Calculated properties

a free-standing (101) film of 8 cation layers cut from polar orthorhombic (Pca21) Hf0.5Zr0.5O2, polar axis c, Hf and Zr in alternate planes, with 3 HCl taken up on each face per 37 Å² cell; r2SCAN+rVV10 (remark: not checked against measurements; it may have no barrier to the lower form; only metastable); mean bond length ⟨d⟩ between H2O and its 1 cation neighbour on the face with positive bound charge 2.16 Å; average Bader charge of H2O coordinated to 1 cation on the positively polarized surface 0.05 e